Calculated properties

compound & symmetry & case & theory & remark & result \\
\hline
HfPd$_{2}$Cu & P4/mmm, tetragonal & - & r2SCAN & - & formation enthalpy -0.50 eV atom⁻¹ \\
ZrSnSe$_{2}$S$_{2}$ & C2, monoclinic & 1/1 superlattice & PBEsol & - & electron effective mass 0.68 m0 \\
LaYPt$_{4}$Ga$_{4}$ & P4/nmm, tetragonal & 2/2 superlattice & PBEsol & - & D(E) averaged from about 0.4 eV below to about 0.4 eV above E$_{F}$ 0.557 states/eV per atom \\
VPt$_{4}$ & I4/m, tetragonal & - & MS-B86bl & - & calculated electronic band gap 0.00 eV \\
TaNb$_{2}$Mo$_{3}$ & Cmmm, orthorhombic & - & WC & - & D(E) averaged from about 0.4 eV below to about 0.4 eV above E$_{F}$ 0.713 states/eV per atom \\
Ti2AlO & P63/mmc & - & HSE06 & - & formation enthalpy -1.53 eV atom⁻¹ \\
CaUSi4 & Pmma & 2 + 2 superlattice & optB86b-vdW & not the ground state & D(E) averaged from about 0.4 eV below to about 0.4 eV above E$_{F}$ 1.129 states/eV per atom; spin polarization ratio near the Fermi energy 29.44 %; largest atomic spin magnetic moment 1.180 μB \\
ordered In$_{2}$Te$_{0.5}$S$_{0.5}$ & C2/m, monoclinic & 2/2 superlattice & r2SCAN & - & volume per atom 28.0 Å³/atom \\
PdAl2 & Fm-3m & - & r2SCAN & - & lattice parameter a 5.900 Å; mass per unit volume 5.187 g/cm3; average nearest-neighbor distance 2.555 Å; average nearest-neighbor distance around Pd (CN = 8) 2.555 Å \\
PdCuTe$_{2}$Se$_{2}$ & P2/m, monoclinic & 3/3 superlattice & SevenNet-0 (machine-learned potential) & - & volume per atom 22.6 Å³/atom \\
ordered Fe$_{3}$Si$_{0.5}$Ge$_{0.5}$ & Pm$\bar{3}$, cubic & 1/1 superlattice & PBEsol & - & arithmetic mean of the Voigt and Reuss shear moduli 90.61 GPa; Hill Young's modulus E$_{H}$ 233.1 GPa; highest Γ-point phonon frequency of the simulation cell 383.0 cm⁻¹; ν$_{H}$ 0.286; longitudinal sound speed in the polycrystalline material 6.151 km s⁻¹; polycrystalline shear wave velocity 3.366 km s⁻¹ \\
Sr$_{2}$CaMgPb$_{2}$ & P2$_{1}$/c, monoclinic & 2/2 superlattice & r2SCAN & doubtful: the gap is so narrow that the bands may be inverted & electron effective mass 0.23 m0 \\